Ir2O2F3 (C2/c), (001) surface, 13.6 Å film by BEEF-vdW (remark: doubtful: it includes the strain energy of another functional's geometry) -> specific surface energy 1.26 J/m^2
Ti5Ru3, (110)-oriented slab, thickness ~9 Å, Fe replacing the outermost Ru atoms by HISS -> DOS within ~0.2 eV of E_F 0.490 states/eV per atom
ordered FeCoPd2As1.5P0.5 (No. 42) by r²SCAN -> calculated bandgap energy 0.00 eV
Mo3N2(10-11) slab (No. 167), film thickness 6.2 Å by HSE06 -> work function 4.05 eV
Y6CSe3S2 (C2/m), (010) surface, 11.6 Å film by SCAN+rVV10 -> work function 2.84 eV
K5CoSeO2 (P4/mmm), As substituting for Se, 1 in 4 by r2SCAN+rVV10 -> net spin magnetisation per cell 9 μB, largest on-site spin moment 1.909 μB
Hf2NbCN2(110) slab (No. 107), film thickness 6.7 Å by HSE06 -> calculated bandgap energy 0.00 eV
ScPt2Zn3 (No. 191), Ta-for-Sc substitution, 1 out of 6 by PET-OMat-S (machine-learned potential) -> ΔE_sub 1.94 eV